Simulation summary

r²SCAN+rVV10 run on La2Pt2Bi (P4/mbm) finished: energy width ΔE of the hyperbolic window = 0.00 eV, average interband ε₂ between 800 and 2500 nm = 29
r²SCAN+rVV10 run on Y4Te3Se (Cmmm) finished: energy width ΔE of the hyperbolic window = 0.00 eV, average interband ε₂ between 800 and 2500 nm = 22
r²SCAN run on FeIrAl2 (P4/mmm) finished: energy width ΔE of the hyperbolic window = 0.00 eV, average interband ε₂ between 800 and 2500 nm = 27
r²SCAN run on LiLa2Ge4Si2 (Cmmm) finished: energy width ΔE of the hyperbolic window = 0.00 eV, average interband ε₂ between 800 and 2500 nm = 41
r²SCAN+rVV10 run on InHf2Te4 (P2/m) finished: energy width ΔE of the hyperbolic window = 0.48 eV, average interband ε₂ between 800 and 2500 nm = 5.9
r²SCAN run on LaMgIn2 (P4/mmm) finished: energy width ΔE of the hyperbolic window = 0.00 eV, average interband ε₂ between 800 and 2500 nm = 35
r²SCAN run on ScRh4Zn8 (I4/mmm) finished: energy width ΔE of the hyperbolic window = 0.00 eV, average interband ε₂ between 800 and 2500 nm = 25
r²SCAN run on LaNi9Si2 (I41/amd) finished: energy width ΔE of the hyperbolic window = 0.00 eV, average interband ε₂ between 800 and 2500 nm = 58
r²SCAN run on Sr2Ni4Ga3Sn (P-4m2) finished: energy width ΔE of the hyperbolic window = 0.00 eV, average interband ε₂ between 800 and 2500 nm = 38
r²SCAN run on MgPd8P2 (C2/m) finished: energy width ΔE of the hyperbolic window = 0.00 eV, average interband ε₂ between 800 and 2500 nm = 40
r²SCAN run on CaRhPdP2 (I-4m2) finished: energy width ΔE of the hyperbolic window = 0.00 eV, average interband ε₂ between 800 and 2500 nm = 22
r²SCAN run on Sr2Pd4Ga3 (Cmce) finished: energy width ΔE of the hyperbolic window = 0.00 eV, average interband ε₂ between 800 and 2500 nm = 44
r²SCAN run on Sn2AsP (R-3m) finished: energy width ΔE of the hyperbolic window = 0.00 eV, average interband ε₂ between 800 and 2500 nm = 3.2
r²SCAN run on MgCo4P2 (P42/mnm) finished: energy width ΔE of the hyperbolic window = 0.00 eV, average interband ε₂ between 800 and 2500 nm = 44
r²SCAN run on LaSc3Au2 (Pmc21) finished: energy width ΔE of the hyperbolic window = 0.00 eV, average interband ε₂ between 800 and 2500 nm = 35
r²SCAN run on Mg3CuAg2 (P4/mmm) finished: energy width ΔE of the hyperbolic window = 0.00 eV, average interband ε₂ between 800 and 2500 nm = 15
r²SCAN run on Hf3Ir2Zn (P4/mmm) finished: energy width ΔE of the hyperbolic window = 0.00 eV, average interband ε₂ between 800 and 2500 nm = 31
r²SCAN+rVV10 run on HgBiAs (P3m1) finished: energy width ΔE of the hyperbolic window = 0.00 eV, average interband ε₂ between 800 and 2500 nm = 30
r²SCAN run on Pt12CuIn3 (P4/mmm) finished: energy width ΔE of the hyperbolic window = 0.00 eV, average interband ε₂ between 800 and 2500 nm = 45
r²SCAN run on Nb6Mo5Rh (Immm) finished: energy width ΔE of the hyperbolic window = 0.00 eV, average interband ε₂ between 800 and 2500 nm = 59
r²SCAN run on Tb2Mg3Ni2 (Cmmm) finished: energy width ΔE of the hyperbolic window = 0.00 eV, average interband ε₂ between 800 and 2500 nm = 42
r²SCAN run on Fr2TaPo3O12 (R-3m) finished: energy width ΔE of the hyperbolic window = 0.00 eV, average interband ε₂ between 800 and 2500 nm = 2.5
r²SCAN run on MgAgInGa (R3m) finished: energy width ΔE of the hyperbolic window = 0.00 eV, average interband ε₂ between 800 and 2500 nm = 32
r²SCAN run on Sr2NiZn6Ga (R-3m) finished: energy width ΔE of the hyperbolic window = 0.00 eV, average interband ε₂ between 800 and 2500 nm = 44